DFT results

At the rev-vdW-DF2 level, CHCHC adsorbed on Ru(10-11) shows a q_Bader(ads) of -0.92 e, a ΔΦ (after minus before adsorption) at one adsorbate per 0.93 nm² of -0.54 eV and a wavenumber of the stiffest harmonic adsorbate mode of 2998 cm-1.

At the rev-vdW-DF2 level, adsorbed CH₂CHCHC on the silicon-terminated (210) surface of TiSi (indexed with b < c < a) shows a q_Bader(ads) of -1.66 e, a ΔΦ (after minus before adsorption) at one adsorbate per 0.97 nm² of -0.12 eV and a wavenumber of the stiffest harmonic adsorbate mode of 3103 cm-1.

According to r2SCAN+rVV10, InMe3 adsorbed on θ-TaN(0001), with a full layer of NH in the places of the next N (not dissociated, surface concentration 1.12E14 cm-2) (remark: an idealized termination) has a total Bader charge summed over the adsorbate atoms, net of nuclear charge of -0.01 e and an adsorption-induced work function change of 0.47 eV.

At the r2SCAN+rVV10 level, pyridine adsorbed on α-quartz SiO2(0001) with 9.7 geminal silanols per nm² (not dissociated, surface concentration 0.70E14 cm-2) shows a total Bader charge summed over the adsorbate atoms, net of nuclear charge of 0.09 e and an adsorption-induced vacuum level shift of -0.72 eV.